Computed values

tetragonal Tl2ZrI5Cl (I4mm)
functional: r2SCAN+rVV10
electron density-of-states effective mass: 1.4 m_0
Nc at 300 K: 4.1e+19 per cm³
E_CB2 − E_CB1: 0.22 eV
hole mass: 0.76 m_0
density of states effective mass of holes: 2.4 m_0
effective density of states in the valence band at 300 K: 9.1e+19 per cm³

Hf3SiO8 (I-42m)
functional: r2SCAN
electron density-of-states effective mass: 3.2 m_0
Nc at 300 K: 1.4e+20 per cm³
E_CB2 − E_CB1: 0.00 eV
hole mass: 2.9 m_0
density of states effective mass of holes: 4.7 m_0
effective density of states in the valence band at 300 K: 2.5e+20 per cm³

K2InPuCl6 (P21/c)
functional: r2SCAN+rVV10
electron density-of-states effective mass: 13 m_0
Nc at 300 K: 1.1e+21 per cm³
gap to the next-higher conduction band in the same spin channel: 0.00 eV
energy distance to the bottom of the conduction band of opposite spin: 1.62 eV
density of states effective mass of holes: 24 m_0
effective density of states in the valence band at 300 K: 3e+21 per cm³

K2MoBr4Cl2 (C2/m)
functional: r2SCAN+U+rVV10
electron density-of-states effective mass: 3.9 m_0
Nc at 300 K: 2e+20 per cm³
gap to the next-higher conduction band in the same spin channel: 1.28 eV
hole mass: 2.8 m_0
density of states effective mass of holes: 2.6 m_0
effective density of states in the valence band at 300 K: 1e+20 per cm³

monoclinic Ga2GeSe6 (C2/c)
functional: r2SCAN+rVV10
electron density-of-states effective mass: 3.5 m_0
Nc at 300 K: 1.7e+20 per cm³
E_CB2 − E_CB1: 0.20 eV
hole mass: 2.1 m_0
density of states effective mass of holes: 3.2 m_0
effective density of states in the valence band at 300 K: 1.4e+20 per cm³

BaHf4(PO4)6 (R-3)
functional: r2SCAN
electron density-of-states effective mass: 3.1 m_0
Nc at 300 K: 1.4e+20 per cm³
E_CB2 − E_CB1: 0.14 eV
hole mass: 21 m_0
density of states effective mass of holes: 20 m_0
effective density of states in the valence band at 300 K: 2.2e+21 per cm³

orthorhombic rubidium peroxide (Immm)
functional: r2SCAN
electron density-of-states effective mass: 1.1 m_0
Nc at 300 K: 3e+19 per cm³
E_CB2 − E_CB1: 1.44 eV
hole mass: 3.0 m_0
density of states effective mass of holes: 2.9 m_0
effective density of states in the valence band at 300 K: 1.2e+20 per cm³

CsMgMnBr5 (C2/c)
functional: r2SCAN+U+rVV10
electron density-of-states effective mass: 0.55 m_0
Nc at 300 K: 1e+19 per cm³
gap to the next-higher conduction band in the same spin channel: 0.24 eV
hole mass: 9.2 m_0
density of states effective mass of holes: 7.2 m_0
effective density of states in the valence band at 300 K: 4.8e+20 per cm³